{"compound": "Na3Tl", "space_group": "#223", "method": "DFT (r2SCAN)", "calculated energy gap [eV]": 0.00}
{"compound": "MnBO3", "space_group": "C2/c", "method": "PBE+U", "calculated energy gap [eV]": 0.34}
{"compound": "F12ThZr2", "space_group": "#12", "method": "PBE0", "calculated energy gap [eV]": 8.90}
{"compound": "CsTlO2", "space_group": "C2/c", "method": "hybrid DFT (HSE06)", "calculated energy gap [eV]": 2.17}
{"compound": "AuCsO", "space_group": "#139", "method": "DD-r²SCANH with spin-orbit coupling", "calculated energy gap [eV]": 3.45}
{"compound": "perovskite-type BRh3Sc", "method": "DFT (r2SCAN)", "calculated energy gap [eV]": 0.00}
{"compound": "CoF3", "space_group": "#5", "method": "DFT (r2SCAN)", "calculated energy gap [eV]": 1.06}
{"compound": "NbNiSe2", "space_group": "#194", "method": "DFT (PBE)", "calculated energy gap [eV]": 0.00}
{"compound": "AcMgO6RaTa", "space_group": "#131", "method": "hybrid DFT (HSE06)", "calculated energy gap [eV]": 5.31}
{"compound": "Cl2CsI4Nb", "space_group": "#119", "method": "HSEsol", "calculated energy gap [eV]": 1.15}
{"compound": "F4MgSr", "space_group": "#36", "method": "DFT (r2SCAN)", "calculated energy gap [eV]": 7.75}
{"compound": "Ca7Sb2Si2", "space_group": "#166", "method": "hybrid DFT (HSE06)", "calculated energy gap [eV]": 1.23}
{"compound": "Li2AgBi", "space_group": "F-43m", "method": "hybrid DFT (HSE06)", "calculated energy gap [eV]": 0.00}
{"compound": "α-GaO(OH)", "space_group": "Pnma", "method": "DD-r²SCANH with spin-orbit coupling", "calculated energy gap [eV]": 7.10, "experimental value": "GaO(OH) (α, orthorhombic, Pnma): optical gap 5.27 eV (direct allowed, sol-gel film on quartz annealed at 300 C, UV-VIS absorption)"}
{"compound": "potassium dawsonite (KAl(CO3)(OH)2)", "method": "r²SCAN+rVV10", "calculated energy gap [eV]": 6.06}
{"compound": "Be2F6NaRb", "space_group": "#4", "method": "DFT (PBEsol)", "calculated energy gap [eV]": 6.74}
{"compound": "KH4IF4", "space_group": "Amm2", "method": "hybrid DFT (HSE06)", "calculated energy gap [eV]": 5.35}
{"compound": "O2PdSr", "space_group": "#63", "method": "DFT (r2SCAN)", "calculated energy gap [eV]": 0.33}
{"compound": "ScSiTe3", "space_group": "#148", "method": "hybrid DFT (HSE06)", "calculated energy gap [eV]": 1.22}
{"compound": "orthorhombic perovskite BaHfS3", "method": "hybrid DFT (HSE06)", "calculated energy gap [eV]": 2.06}
{"compound": "N2NdOTa perovskite", "method": "DFT (PBE)", "remark": "4f levels left out", "calculated energy gap [eV]": 0.78}
{"compound": "Rb2PbZnBr6", "space_group": "C2/m", "method": "hybrid DFT (HSE06)", "calculated energy gap [eV]": 3.54}
{"compound": "MnNiPtCu", "space_group": "Pmmm", "method": "DFT (PBE)", "calculated energy gap [eV]": 0.00}
{"compound": "Bi2Cl2F2O", "space_group": "#12", "method": "r²SCAN+rVV10", "calculated energy gap [eV]": 3.37}
{"compound": "TaZn3", "space_group": "#221", "system": "spin polarization neglected", "method": "DFT (r2SCAN)", "calculated energy gap [eV]": 0.00}
{"compound": "scheelite-type CaF4Zn", "method": "hybrid DFT (HSE06)", "calculated energy gap [eV]": 7.76}
{"compound": "As4Fe3Mn5", "space_group": "#111", "method": "DFT (PBE)", "calculated energy gap [eV]": 0.00}
{"compound": "W2ReRh", "space_group": "Pmm2", "system": "no spin", "method": "DFT (r2SCAN)", "calculated energy gap [eV]": 0.00}
{"compound": "RhTeI", "space_group": "F-43m", "method": "hybrid DFT (HSE06)", "calculated energy gap [eV]": 1.42}
{"compound": "Ag2SnTe3", "space_group": "Imm2", "method": "hybrid DFT (HSE06)", "calculated energy gap [eV]": 0.07, "experimental value": "Ag2SnTe3 (phase not stated): band gap 0.08 eV (electrical)"}
{"compound": "LaO6PaRa2", "space_group": "#225", "method": "hybrid DFT (HSE06)", "calculated energy gap [eV]": 4.90}
{"compound": "FeCl2·2H2O", "space_group": "#8", "method": "r²SCAN+U+rVV10", "calculated energy gap [eV]": 3.30}